[rev-vdW-DF2//r2SCAN+rVV10] Si(001) 2x1 (rest of the surface covered with H), reaction Al(CH3)3(g) → Al(CH3)2* + CH3* (dissociative adsorption) at the two atoms of one dimer (bare Si and bare Si), slab area 2.36 nm² per cell (remark: not checked against measurements): adsorption energy before reaction (negative if bound) = -0.84 eV, reaction energy (from the separated reactants to the product) = -2.56 eV
[scalar-relativistic r2SCAN] an isolated pair of neutral Al and Y atoms, lowest electronic state found, head-on collision, by centre-of-mass energy (remark: not checked against measurements): distance of closest approach (at 1 eV) = 2.060 Å, distance of closest approach (at 3 eV) = 1.883 Å, distance of closest approach (at 10 eV) = 1.596 Å, distance of closest approach (at 30 eV) = 1.323 Å, distance of closest approach (at 100 eV) = 1.017 Å, distance of closest approach (at 300 eV) = 0.735 Å
[transition-state theory on optB88-vdW//r2SCAN+rVV10] amorphous Al₂O₃ with 7.2 OH per 100 Å² of surface, HfCl4 adsorbed on a full inhibitor layer of butylphosphonic acid (bound by BuPO3H2 + OH* → PC4H10O3* + H2O; 5.4 per nm²), less one molecule per cell,, lateral cell area 1.11 nm², under 10 Pa of gas (remark: not checked against measurements; it binds more strongly between the inhibitors; one patch of a glass that a learned potential made; rates may be too high at low temperature; the reference layer relaxed to a lower form; the slab has a lower form; with estimated vibrations): log10 of the equilibrium fractional coverage by the intact molecule, ignoring reactions (250 °C) = -4.5
[TASK] an O vacancy near the interface of amorphous SiO2 on amorphous InGaZnO4, 2.2 Å into the amorphous InGaZnO4 from interface 2, at a site bonded to 1 Ga + 2 Zn (remark: one site in one model; a metastable level in HSE06; the same calculation in HSE06 missed its lab check): transition level above valence band of amorphous InGaZnO4 (+1/0) = 1.37 eV
[r2SCAN+rVV10] TDMAHf/Ta(110) adsorption system (bare surface), non-dissociative adsorption, θ = 0.81 nm⁻² (remark: this method missed its lab check): adsorption energy (negative if bound) = -3.52 eV
[r2SCAN+rVV10] N on S's site in free-standing monolayer SnS (puckered) (remark: a lower bound, as the guest's own compounds aren't counted; not checked against measurements): formation energy when neutral (Sn-rich, with N from N2 gas) = 1.78 eV, formation energy when neutral (S-rich, with N from N2 gas) = 2.55 eV
[r2SCAN] Ir (Fm-3m, no. 225), freestanding 0.44-nm-thick (111)-oriented thin film, 2 monolayers (remark: not checked against measurements): excess energy over the bulk crystal (0 K) = 1.013 eV/atom, excess energy per nominal surface area (0 K) = 2.52 J/m²
[rev-vdW-DF2//r2SCAN+rVV10] amorphous SiO₂ with 4.1 OH per 100 Å² of surface, HfI4 adsorbed on a full inhibitor layer of bis(dimethylamino)dimethylsilane (bound by SiMe2(NMe2)2 + H* → SiC4H12N* + C2H7N; 2.1 per nm²), simulation cell cross-section 1.45 nm² (remark: not checked against measurements; one patch of a glass that a learned potential made; the slab has a lower form): molecular adsorption energy (negative if bound) = -0.26 eV
[r2SCAN + T-matrix and Boltzmann transport] C (Fd-3m), interstitial Si, neutral, 2 unpaired electrons, 1e20 defects/cm³ (remark: this method missed its lab check; leaves out scattering by the defect's spin or reorientation): mean phonon-defect scattering rate from the force-constant change alone (4 THz) = 0.92 ns⁻¹, mean phonon-defect scattering rate from the force-constant change alone (6 THz) = 5.7 ns⁻¹, mean phonon-defect scattering rate from the force-constant change alone (8 THz) = 27 ns⁻¹, mean phonon-defect scattering rate from the force-constant change alone (12 THz) = 150 ns⁻¹, mean phonon-defect scattering rate from the force-constant change alone (16 THz) = 190 ns⁻¹, mean phonon-defect scattering rate from the force-constant change alone (24 THz) = 140 ns⁻¹
[r2SCAN] NiSi (Pnma, no. 62), freestanding 0.77-nm-thick (100)-oriented thin film, 12-atomic-layer slab, Si-terminated on both sides, unrelaxed spacing of 0.87 Å to the subsurface Ni layer (remark: this method missed its lab check on elements' work functions): work function = 4.90 eV
[RPBE ΔSCF on r2SCAN+rVV10 geometries] bare, unpassivated (100) TiN, C atom (bonded to H and 2 N; C-N 1.33 to 1.35 Å) of intact adsorbed 1,2,4-triazole, surface concentration Γ = 0.86 nm⁻² (remark: not checked against measurements): core-level C 1s binding-energy shift (relative to C bonded to H and 2 N in gaseous triazole, 1.32 and 1.36 Å from its heavy neighbours, after adding the adsorbate-free surface's work function) = -2.97 eV
[r2SCAN] a-In–Ga–Zn–O with cation ratio In:Ga:Zn = 1:3:6, O atom (neighbours Ga at 1.89 Å (which has 5 O), Ga at 1.90 Å (3 O), In at 2.16 Å (6 O), Zn at 2.32 Å (5 O); 3.0 Å from the defect) at an O vacancy holding one H (charge 0; as H on metal; the missing O was bonded to 1 Ga and 2 Zn; nearest metals Ga at 1.7 Å, Zn at 1.8 Å, Zn at 2.2 Å, Zn at 2.6 Å and Ga at 3.2 Å) (remark: not checked against measurements; a learned potential made the glass; this form is never the stable one in HSE06): isotropic ¹⁷O hyperfine coupling = -39.9 MHz, principal ¹⁷O hyperfine value (smallest in size) = -33.1 MHz, principal ¹⁷O hyperfine value (middle in size) = -33.2 MHz, principal ¹⁷O hyperfine value (largest in size) = -53.4 MHz
[DD-r2SCAN] HfSiO4 (I41/amd), F on O's site next to interstitial H, in its lowest form at each charge (remark: not checked against measurements): lowest principal value of the elastic dipole (positive if it expands the crystal) (charge 0) = -1.4 eV, middle principal value of the elastic dipole (positive if it expands the crystal) (charge 0) = 2.3 eV, highest principal value of the elastic dipole (positive if it expands the crystal) (charge 0) = 10.8 eV
[harmonic transition-state theory on RPBE//rev-vdW-DF2] reaction PtF6* + Si* → PtF5* + SiF* on Si-terminated PtSi(011) (axes b < a < c) (remark: the surface itself rearranges; DFT didn't follow the whole path): log10 of the forward rate constant in s⁻¹ (200 °C, per site at unit coverages) = 4.5, log10 of the forward rate constant in s⁻¹ (300 °C, per site at unit coverages) = 5.8, log10 of the forward rate constant in s⁻¹ (400 °C, per site at unit coverages) = 6.7, log10 of the backward rate constant in s⁻¹ (300 °C, per site at unit coverages) = -11.6
[r2SCAN-D4//PBE0-D3(BJ)] the gas-phase reaction CrO2(NMe2)2 → CrO2H(NMe2) + MeN=CH2 (remark: not checked against measurements): activation enthalpy at 298 K (one step) = 213.4 kJ/mol
[HSE06] beta-SiC, Li atom occupying a Si lattice site (remark: a charge may not be stable): lowest stable charge = -3 e